First-principles data

formula & system & functional & remark & result \\
\hline
Ru(0001) with no preadsorbed species & band of the C-O stretch of O bonded to C and Ru (the lower in wavenumber of 2 such; one mode per cell) at the reacting site before the step W(CO)5* → W(CO)4* + CO* (earlier: W(CO)6 dissociates at its bond to CO), simulation cell of 1.0 nm² & DFT (PBEsol) & not checked against measurements & infrared intensity (per cell, field normal to the surface) 1.7 km/mol \\
baddeleyite (zirconia) & (F$_\text{O}$–Ti$_\text{Zr}$) defect complex, most stable geometry for each charge state & r2SCAN meta-GGA & the supercell may bias an open shell's anisotropy; not checked against measurements & slope of the formation energy with tensile biaxial strain in the (001) plane (charge 0) 43 meV/%; slope of the formation energy with tensile strain under uniaxial stress along [100] (charge 0) 8 meV/% \\
amorphous In-Ga oxide (In:Ga = 1:2) & Ga atom (neighbours O at 1.88, 1.91, 1.92 and 1.93 Å; H at 1.72 Å; nearest metal Ga at 2.83 Å; 1.72 Å from the defect) at interstitial H (charge -1; as H on metal; nearest metals Ga at 1.7 Å, In at 2.1 Å, Ga at 2.5 Å, Ga at 3.1 Å and Ga at 3.4 Å) & r2SCAN ΔSCF & not checked against measurements; a learned potential made the glass; usually not the lowest form at this charge; without the cell's charged background, about 0.2 eV higher per unit of positive charge & core-level Ga 2p binding-energy shift (relative to its element's mean in the defect-free film) -0.20 eV \\
a-InGaZnO (In:Ga:Zn = 3:1:2) & Ga atom (bonded to 4 O; 3.53 Å from the defect) at an O vacancy holding one H (charge -1; as H on metal; the missing O was bonded to 1 In and 2 Zn; nearest metals Zn at 1.8 Å, Zn at 2.0 Å, In at 2.1 Å, In at 3.3 Å and Ga at 3.4 Å) & r2SCAN meta-GGA & such values missed their lab check; a learned potential made the glass; it may ionize in a larger cell; metals trap two of the electrons, and in HSE06 such forms are almost never as stable as charge +1 & quadrupole coupling C_Q of ⁷¹Ga 12.3 MHz; field-gradient asymmetry η 0.82 \\
amorphous Ga-Zn-O with Ga:Zn = 1:1 & Ga atom (bonded to 4 O; 2.41 Å from the defect) at interstitial H (charge +1; as a hydroxyl; nearest metals Zn at 2.3 Å, Zn at 2.3 Å, Ga at 2.4 Å, Zn at 2.5 Å and Ga at 3.0 Å) & LAK on r2SCAN geometries & such values missed their lab check; a learned potential made the glass & quadrupole coupling C_Q of ⁷¹Ga 19.5 MHz \\
Ta_Ge-doped rutile-type GeO$_{2}$ (P42/mnm) at 2.08% Ge-site occupancy (7.5×10^20 cm^-3) & periodic neutral impurities, r2SCAN lattice of the undoped host, spin-orbit coupling neglected & LAK on r2SCAN geometries & not checked against measurements; dopant states pin the Fermi level, so the carrier count is an estimate & Fermi level above the conduction band edge 0.121 eV \\
bare Mo(110) & C atom (bonded to 3 H and N; one of 4 alike) of intact adsorbed Hf(NEtMe)4, coverage 0.65 per nm² & r2SCAN ΔSCF on r2SCAN+rVV10 geometries & not checked against measurements & core-level C 1s binding-energy shift (relative to C bonded to 3 H and N in gaseous Hf(NEtMe)4, a mean over 4 such atoms, after adding the adsorbate-free surface's work function) -0.55 eV; initial-state part of the C 1s shift (relative to C bonded to 3 H and N in gaseous Hf(NEtMe)4, a mean over 4 such atoms, after adding the adsorbate-free surface's work function) 1.80 eV; final-state (screening) part of the C 1s shift (relative to C bonded to 3 H and N in gaseous Hf(NEtMe)4, a mean over 4 such atoms, after adding the adsorbate-free surface's work function) -2.35 eV \\
interstitial H near the interface of SiO2 on Si(001) & 0.4 Å into the amorphous SiO2 from interface 1, bonded to 1 O at charge +1, bonded to 1 Si at charge -1 & HISS & one site in one model; shallow levels aren't counted & stable charge with the Fermi level at the VBM of Si 1 e; stable charge with the Fermi level at the CBM of Si -1 e \\
the aqueous equilibrium [Ru(C3H3O4)(H2O)4]⁺ ⇌ [Ru(C3H2O4)(H2O)4] + H⁺ & ligand, in any protonation state: malonate & ωB97M-V/C-PCM//B3LYP-D4 with no outer waters and a literature proton hydration energy & the same calculation in ωB97M-V/SMD missed its lab check & pKa at 25 °C -0.3 \\
a-InGaZnO (In:Ga:Zn = 1:3:2) & hydroxyl's O at interstitial H (charge -1; with two electrons trapped on metals) & HSE06 ΔSCF on r2SCAN geometries & a learned potential made the glass; without the cell's charged background, about 0.2 eV higher per unit of positive charge; some sites may ionize in a larger cell; some sites include a lasting rearrangement of the glass; most sites are probably less stable than at charge +1 & core-level O 1s binding-energy shift (relative to its element's mean in the defect-free film, mean over 33 sites) 0.86 eV; core-level O 1s binding-energy shift (relative to its element's mean in the defect-free film, lowest of 33 sites) -0.25 eV; core-level O 1s binding-energy shift (relative to its element's mean in the defect-free film, highest of 33 sites) 1.94 eV; core-level O 1s binding-energy shift (relative to its element's mean in the defect-free film, mean over the 8 sites where it's bonded to 1 Ga and 1 Zn) 1.01 eV; core-level O 1s binding-energy shift (relative to its element's mean in the defect-free film, mean over the 7 sites where it's bonded to 1 In, 1 Ga and 1 Zn) 0.75 eV; core-level O 1s binding-energy shift (relative to its element's mean in the defect-free film, mean over the 4 sites where it's bonded to 1 In and 1 Zn) 0.36 eV \\
BPSG (Si$_{28}$B$_{6}$P$_{4}$O$_{75}$ model, Si:B:P = 14:3:2) & reaction P-O + CH3OH → P-OCH3 + H-O of one molecule with one P-O bond, on average for 3 bonds taken as representative & r2SCAN+rVV10 & this method missed its lab check on reaction energies; the glass is a bond-switching model & reaction energy (from the free gas and the empty glass, negative if favourable) -0.05 eV \\
a-Ta$_{2}$O$_{5}$ with 4.7 OH/nm² & etch step *Ta + *OH + HCl(g) → *Ta-Cl + H2O(g) (HCl turning OH into H2O), cell area 1.27 nm² & RPBE//r2SCAN+rVV10 & not checked against measurements; a barrierless path may exist; a higher saddle may lie on the way; one patch of a glass that a learned potential made; the saddle covers only a later part of the step; the surface is metastable, as it has a lower form & activation barrier (from the start of the path) 0.48 eV; transition-state energy (relative to the separated reactants) 0.09 eV \\
gas-phase dissociative ionization ScCl$_{3}$(py) + e⁻ → [ScCl$_{2}$(py)]⁺ + Cl + 2 e⁻ & py: pyridine & B2GP-PLYP-D3(BJ)//ωB97X-D3(BJ) & not checked against measurements & thermochemical threshold energy at 0 K 11.03 eV \\
amorphous InGaZnO4 with 6.9 OH per nm² & gain peak (mostly the O-H stretch of hydrogen-bonded OH bonded to Ga and In) in the infrared difference spectrum (after less before, reacting groups only, field normal to the surface, 20 cm-1 line width) of the step O-H* + AlMe3 → O-AlMe2* + CH4, 1.2 nm² cell & r2SCAN+rVV10 & such values missed their lab check in r2SCAN+rVV10; one small patch, and a learned potential made the glass; the product may have lower forms & harmonic wavenumber 3444 cm-1 \\
gaseous BF(OH2) & name: aquafluoroboron & B2GP-PLYP-D3(BJ)//ωB97X-D3(BJ) & not checked against measurements; the neutral has a lower form; this method's vertical and adiabatic electronic energies are in an impossible order, so at least one is poor & adiabatic electron affinity (the anion is in loosely held pieces) 2.47 eV \\
atomic F on the Ni-terminated δ-Ni2Si(100) surface & b<a<c axes, F at 1.9 atoms per nm², energetically preferred site & rev-vdW-DF2 & this method missed its lab check on pure metals; the clean slab may be magnetic & adsorption energy (F taken from gaseous HF minus ½ H2, negative if exothermic) -0.85 eV \\